DFT results

r²SCAN predicts that the (001) surface of orthorhombic VW [Imma, #74] (13.0 Å thin film) has a D(E) averaged from about 0.2 eV below to about 0.2 eV above EF of 0.925 states/eV per atom. PBEsol predicts that substitutional O on the N site (O_N) (site 1 of 2) in monoclinic Y5ZrN6 [C2/m, #12] (1 out of 18) has a D(E) averaged from about 0.4 eV below to about 0.4 eV above EF of 0.154 states/eV per atom. r²SCAN predicts that the (100) surface of tetragonal MnAgZn [P4/nmm, #129] (6.9 Å thin film) has a net magnetic moment μ of 0.9 Bohr magnetons per atom. PET-OMAD-S (machine-learned potential) gives rhombohedral Ba4N2HBr [R-3m, #166] a shear modulus (VRH average) of 18.31 GPa, a Hill-averaged Young's modulus of 46.55 GPa, a second-order elastic constant C11 of 62.60 GPa, a second-order elastic constant C12 of 22.16 GPa, a second-order elastic constant C13 of 20.94 GPa and a second-order elastic constant C33 of 52.76 GPa. LDA predicts that a neutral Sn-on-Pd antisite (Sn_Pd) (site 2 of 3) in orthorhombic Pd5CuSn2 [Pbam, #55] (32-atom cell, μi = μi(pure element)) (remark: doubtful: it includes the strain energy of another functional's geometry) has a formation energy E_f of 1.0 eV. HSE06 predicts that a neutral Tl interstitial in K2TlAsCl6 [R3] (30-atom cell, from the pure elements) (remark: doubtful: it includes the strain energy of another functional's geometry) has a formation energy E_f of 1.1 eV. M06-SX predicts that CsRb3RhO4 [Cm] has a largest on-site spin moment of 1.781 μB and a median optical excitation energy of 8.430 eV. optPBE-vdW gives substitutional Zn on the Ru site (Zn_Ru) (site 2 of 2) in 9R-barium ruthenium trioxide (1 out of 6) (remark: doubtful: it includes the strain energy of another functional's geometry) a substitutional energy of -0.1 eV.